Calculated properties

We ran r2SCAN meta-GGA on substitutional N at the O site in amorphous InGaZnO4 (charge 0, with N bonded to Ga at 1.96 Å, Zn at 2.07 Å, In at 2.20 Å, In at 2.37 Å) (remark: a learned potential made the glass) and found that its Bader charge of that N is -1.21 e.